First-principles data

At the BEEF-vdW level, monoclinic Ga5AsNSb3 (Cm) (remark: doubtful: it includes the strain energy of another functional's geometry) shows an energy of mixing from Ga5As2Sb3 and Ga5N2Sb3 in the Cm structure of 0.299 meV/atom.
According to r2SCAN, the (001) surface of Nb2B3 (Cmcm) (6.2 Å film) has a density of states within about 0.2 eV of the Fermi level of 0.347 states/eV per atom.